First-principles data

Pd2HgP2S2 in P21/c | r2SCAN+rVV10 | frequency of the lowest-lying optic mode at the zone centre: 23 1/cm | highest phonon frequency at Γ with the non-analytical term correction: 479 1/cm
BaPtP in P-6m2 | r2SCAN+rVV10 | frequency of the lowest-lying optic mode at the zone centre: 90 1/cm | ω_max(Γ) without LO-TO splitting: 283 1/cm
SrCd2Sb2 in P-3m1 | r2SCAN+rVV10 | frequency of the lowest-lying optic mode at the zone centre: 46 1/cm | highest phonon frequency at Γ with the non-analytical term correction: 164 1/cm | mean infrared-active phonon frequency: 124 1/cm
TlAgCdSe2 in P3m1 | r2SCAN+rVV10 | frequency of the lowest-lying optic mode at the zone centre: 31 1/cm | maximum phonon frequency ω_max: 176 1/cm